Calculated properties

CaGa₂S₂Se₂ (Cccm, no. 66) | r²SCAN | enthalpy of formation -1.24 eV/atom
CsCuC₂ (P4/mmm, no. 123) | GGA-PBEsol | enthalpy of formation 0.37 eV/atom
Rb2LuScS4 (P-3m1) | r2SCAN+D3(BJ) | enthalpy of formation -2.15 eV/atom
Cu₂Ga (P3̄m1, no. 164) | r²SCAN | enthalpy of formation -0.08 eV/atom
Cs₃AgAuCl₂Br₃ (I4mm, no. 107) | r²SCAN | enthalpy of formation -1.42 eV/atom
Pt2Co5NiGe4 (Fmm2) | SevenNet-0 (machine-learned potential) | enthalpy of formation -0.24 eV/atom
Fe₂CoPb (F4̄3m, no. 216) | BEEF-vdW | enthalpy of formation 0.38 eV/atom
YScNi₂Al₄ (Amm2, no. 38) | MS2 (remark: doubtful: it includes the strain energy of another functional's geometry) | enthalpy of formation -0.63 eV/atom
BaLaNO (R3m, no. 160) | AM05 | enthalpy of formation -2.10 eV/atom
CdHg2ZnTe4 (Amm2) | PET-OMat-S (machine-learned potential) | enthalpy of formation -0.30 eV/atom
Al4Si (I4/m) | DFT-LDA | enthalpy of formation 0.08 eV/atom
Ti3ZnAl3Si2 (P-62m) | HSE (remark: doubtful: it includes the strain energy of another functional's geometry) | enthalpy of formation -0.40 eV/atom
ZnIn₃PTeSe₃ (P1, no. 1) | DFT-LDA (remark: doubtful: it includes the strain energy of another functional's geometry) | enthalpy of formation -0.43 eV/atom
Hf₄C₂SbP (P6̄m2, no. 187) | HSE | enthalpy of formation -1.04 eV/atom
SnSi5C2 (Amm2) | DFT-LDA (remark: doubtful: it includes the strain energy of another functional's geometry) | enthalpy of formation 0.37 eV/atom
OsRuSe₄ (P2₁/c, no. 14) | PET-OMAD-S (machine-learned potential) | enthalpy of formation -0.37 eV/atom
W₂Re (Cmmm, no. 65) | vdW-DF-cx (remark: doubtful: it includes the strain energy of another functional's geometry) | enthalpy of formation 0.06 eV/atom
In₅GaN₆ (P31m, no. 157) | HSE | enthalpy of formation -0.02 eV/atom
ScInAl₂N₄ (I4̄, no. 82) | GGA-PBEsol | enthalpy of formation -1.15 eV/atom
chalcopyrite zinc silicon phosphide | WC (remark: doubtful: it includes the strain energy of another functional's geometry) | enthalpy of formation -0.32 eV/atom; vs experiment: formation enthalpy = -123.9 kJ/mol, or -0.321 eV/atom
Ba₂Sn₃PbO₆ (P1, no. 1) | LAK (remark: doubtful: it includes the strain energy of another functional's geometry) | enthalpy of formation -2.03 eV/atom
VSi (P2₁3, no. 198) | MACE-MPA-0 (machine-learned potential) | enthalpy of formation -0.43 eV/atom
BaInAl₂Ge (Imm2, no. 44) | HSE | enthalpy of formation -0.31 eV/atom
LaAgPb (P6₃mc, no. 186) | r²SCAN | enthalpy of formation -0.63 eV/atom